First-principles data

formula, symmetry, case, method, remark, result
gas-phase reaction CoCp(CO) + cyclo[NHSiH2NHSiH2] → CoH(cyclo[NSiH2NHSiH2])Cp(CO), -, second reactant: a molecular model of a silazane ring of two Si; surface modeled: silicon nitride, PBE0-D3(BJ)//ωB97X-D3(BJ), not checked against measurements; a structure keeps a stray imaginary mode, enthalpy barrier at 298 K with respect to the free reactants on the singlet potential energy surface 79.4 kJ mol⁻¹
O-vacancy defect in a-In-Ga-Zn-O of metal composition In:Ga:Zn = 3:2:1 (atomic), -, S2 (174-atom structural model), r²SCAN + transition-state theory, a learned potential made the glass; not checked against measurements; corrected for the glass's own relaxation, "log₁₀(D / cm² s⁻¹) at 100 °C for EF = E_CBM, including trapping at q = 0 -19.4; log₁₀(D / cm² s⁻¹) at 200 °C for EF = E_CBM, including trapping at q = 0 -15.7; log₁₀(D / cm² s⁻¹) at 300 °C for EF = E_CBM, including trapping at q = 0 -13.2; log₁₀(D / cm² s⁻¹) at 400 °C for EF = E_CBM, including trapping at q = 0 -11.5"
"one Au atom on free-standing monolayer 1H-MoS2 with two S vacancies, one in each face and as close as they can be", -, "where it lands, in a periodic sheet of 79 atoms", HSE06+rVV10 on r²SCAN+rVV10 geometries, -, ε_HOMO relative to E_vac on the atom's side -5.51 eV; lowest unoccupied molecular orbital (LUMO) energy with respect to the vacuum on the atom's side of the sheet -4.40 eV
"octafluorocyclobutane adsorbed on fluorinated monoclinic HfO2(-111), with 18.3 F per nm²", -, "non-dissociative adsorption, θ = 0.76 nm⁻²", r²SCAN+rVV10, "the surface is metastable, as it has a lower form", minimum F-Hf distance between adsorbate F and surface Hf 2.85 Å; largest change in C–F bond distance upon adsorption 0.025 Å
amorphous oxide of In and Zn in the atomic ratio 1:1, -, "O atom (bonded to 2 In and 2 Zn; 3.18 Å from the defect) at interstitial H (charge +1; as a hydroxyl; nearest metals Zn at 2.3 Å, Zn at 2.5 Å, In at 2.6 Å, Zn at 2.9 Å and In at 2.9 Å)", r²SCAN, such values missed their lab check; a learned potential made the glass, C_Q (e²qQ/h) of ¹⁷O -2.01 MHz; quadrupolar asymmetry parameter ηQ 0.78
the reaction C2H6* → C2H5* + H* on Mo(110), -, -, harmonic transition-state theory on RPBE//rev-vdW-DF2, "the reactant is unbound in this method, so this means little", log10 of the rate constant of the forward reaction in s⁻¹ at 200 °C 3.5; log10 of the rate constant of the forward reaction in s⁻¹ at 300 °C 4.9; log10 of the rate constant of the forward reaction in s⁻¹ at 400 °C 5.9
diamond cubic silicon, "Fd-3m, #227", "substitutional O (O_Si), ground-state configuration in each charge state", r²SCAN, -, lowest eigenvalue of the elastic dipole tensor in charge state 0 (positive for lattice expansion) -14.2 eV; intermediate eigenvalue of the elastic dipole tensor in charge state 0 (positive for lattice expansion) -13.4 eV; largest principal value of the elastic dipole tensor in charge state 0 (positive for lattice expansion) 3.6 eV
Hf0.5Zr0.5O2 in space group Pca2₁ (No. 29), -, "film orientation (001), biaxial strain -2%, one Hf16Zr16O64 SQS, switching path: uniform, polar ↔ spacer layer swap", r²SCAN, the same calculation in r2SCAN+rVV10 missed its lab check; real films switch at far lower fields, "intrinsic coercive field from the maximum slope of the switching path, forward 15.8 MV/cm; backward intrinsic coercive field (maximum-slope estimate from the switching path) 15.8 MV/cm"